Calculated properties

crystal & symmetry & case & functional & remark & result \\
\hline
V2Mn3CoGa2 & R3m & - & GGA-PBE & doubtful & D(E) averaged from about 0.2 eV below to about 0.2 eV above EF 0.470 states/eV per atom; degree of spin polarisation around EF -78.65 %; maximum site-projected spin moment 1.234 μ_B \\
NbTaTiC₃ & #107 & +0.5% uniaxial strain along [110] & GGA-PBE & - & D(E) averaged from about 0.2 eV below to about 0.2 eV above EF 0.334 states/eV per atom; strain energy per atom 0.467 meV per atom; uniaxial tensile stress (negative in compression) 2.986 GPa \\
cubic VCaO₃ & - & at 12 GPa & PBE+U & - & D(E) averaged from about 0.2 eV below to about 0.2 eV above EF 0.247 states/eV per atom; degree of spin polarisation around EF 100 % \\
MoNbN₂ & #164 & at 15 GPa & r²SCAN & - & D(E) averaged from about 0.2 eV below to about 0.2 eV above EF 0.374 states/eV per atom; ⟨vF⟩ 6.392 10⁵ m/s \\